First-principles data

Formula & Symmetry & System & Theory & Result \\
\hline
Hf2CS MAX phase & P63/mmc & -3% biaxial strain in the (0001) plane, other dimensions held & DFT-r2SCAN & mean nearest-neighbor separation 2.333 Å; shortest C nearest-neighbour distance 2.244 Å; longest C bond length in the first coordination shell 2.244 Å \\
HfPd₉Ga₂ & P4/mmm & keeping the HfPd₉Sn₂ lattice & DFT-r2SCAN & mean nearest-neighbor separation 2.792 Å; average nearest-neighbor distance at the 12-coordinate Ga site 2.821 Å \\
Ag₂CoSnS₄ & I4̄ & +1% (001) biaxial strain, out-of-plane dimension fixed & DFT-r2SCAN & mean nearest-neighbor separation 2.381 Å; shortest Co nearest-neighbour distance 2.293 Å; longest Co bond length in the first coordination shell 2.293 Å \\
MgLi₂GeS₄ & I4̄2m & keeping the MgLi₂SnS₄ lattice & DFT-PBEsol & mean nearest-neighbor separation 2.333 Å; average nearest-neighbor distance at the 4-coordinate Ge site 2.246 Å \\
Heusler GdAg₂In & - & applied [110]–[001] shear of +4.5% & DFT-PBEsol & mean nearest-neighbor separation 2.917 Å; shortest Gd nearest-neighbour distance 2.966 Å; longest Gd bond length in the first coordination shell 3.020 Å \\
ordered Mg₀.₅Zn₀.₅SnO₃ & R3 & keeping the ZnCdSn₂O₆ lattice & DFT-r2SCAN & mean nearest-neighbor separation 2.071 Å; average nearest-neighbor distance at the 3-coordinate Mg site 2.084 Å \\
MgZnPb2P4O16 & C2/m & on the lattice of MgZnSn2P4O16 & DFT-r2SCAN & mean nearest-neighbor separation 1.610 Å; average nearest-neighbor distance at the 6-coordinate Pb site 2.162 Å \\
AlB₂ & P6/mmm & +3% axial strain along [112̄0] at fixed cross-section & DFT-r2SCAN & mean nearest-neighbor separation 1.947 Å; shortest Al nearest-neighbour distance 2.377 Å; longest Al bond length in the first coordination shell 2.408 Å \\
MnSe₂ & P3̄m1 & up-up-down spin configuration & rev-vdW-DF2 & mean nearest-neighbor separation 2.459 Å \\
Na₂ScBiSe₂S₂ & P2/m & +1.5% (001) biaxial strain, out-of-plane dimension fixed & DFT-HSE06 & mean nearest-neighbor separation 2.776 Å; shortest Se nearest-neighbour distance 2.764 Å; longest Se bond length in the first coordination shell 3.011 Å \\
ordered LaAu₂ZnAl₀.₅Ga₀.₅ & C222 & applied [100]–[010] shear of +5.4% & DFT-r2SCAN & mean nearest-neighbor separation 2.710 Å; longest La bond length in the first coordination shell 3.595 Å \\
TaTi₂S₄Se₂ & P3m1 & keeping the TaHf₂S₄Se₂ lattice & rev-vdW-DF2 & mean nearest-neighbor separation 2.536 Å; average nearest-neighbor distance at the 6-coordinate Ti site 2.494 Å \\
Li₂MgSiTe₄ & I4̄ & keeping the Li₂MgGeTe₄ lattice & DFT-PBEsol & mean nearest-neighbor separation 2.624 Å; average nearest-neighbor distance at the 4-coordinate Si site 2.528 Å \\
ordered MnHgSe₀.₅Te₁.₅ & Cm & keeping the Zn₂Hg₂SeTe₃ lattice & DFT-r2SCAN & mean nearest-neighbor separation 2.647 Å; average nearest-neighbor distance at the 4-coordinate Mn site 2.667 Å \\
BaCu₂O₂ & I4₁/amd & +3% (001) biaxial strain, out-of-plane dimension fixed & DFT-r2SCAN & mean nearest-neighbor separation 2.008 Å; longest Ba bond length in the first coordination shell 2.952 Å \\
SnTe & Pnma & +2.4% (100) biaxial strain, out-of-plane dimension fixed & r2SCAN+rVV10 & mean nearest-neighbor separation 2.953 Å; shortest Te nearest-neighbour distance 2.953 Å; longest Te bond length in the first coordination shell 3.006 Å \\